Computed values

Calculations on the band of the antisymmetric In-C stretch of CH3 bonded to In (one mode per cell) at the reacting site after the step O-H* + InMe3 → O-InMe2* + CH4 on α-cristobalite SiO2(101) surface with 4.9 single silanol groups per nm² (1.6 nm² cell) with DFT-PBEsol (remark: the product may have lower forms) yield a mean length of the bonds involved in the stretch of 2.128 Å.
Calculations on the band of the O-H stretch of hydrogen-bonded OH bonded to two Al (the 3rd highest in wavenumber of 3 such; one mode per cell) at the reacting site after the step O-H* + MoF6 → O-MoF5* + HF on OH-terminated α-Al2O3(0001) with 15.3 bridging OH nm⁻² (1.4 nm² cell) with r2SCAN+rVV10 (remark: the product may have lower forms) yield a mean length of the bonds involved in the stretch of 0.967 Å, an interatomic force constant along the bond axis, from the Cartesian Hessian of 46.3 eV/Å² and a H-bond length d(H···O) of 1.96 Å.
Calculations on the band of the N-H stretch of weakly hydrogen-bonded NH bonded to two Si (one mode per cell) at the reacting site before the step N-H* + Hf(NEtMe)4 → N-Hf(NEtMe)3* + HNEtMe on β-Si3N4(0001) covered with NH2 (6.0 nm⁻²) and NH (6.0 nm⁻²) (1.5 nm² cell) with DFT-PBEsol yield a mean length of the bonds involved in the stretch of 1.040 Å.
With r2SCAN+rVV10, we obtain for the band of the Si-N stretch of N bonded to two C and Si (mixed with the motion of the slab's own bonds; one mode per cell) at the reacting site after the step Si-H* + Hf(NEtMe)4 → Si-NEtMe* + HfH(NEtMe)3 on Si(100)-(2×1), with one H on each dimer atom (1.2 nm² cell) (remark: the product may have lower forms) a mean length of the bonds involved in the stretch of 1.731 Å, an interatomic force constant along the bond axis, from the Cartesian Hessian of 20.1 eV/Å² and a portion of the band attributable to the stated motion of 38 %.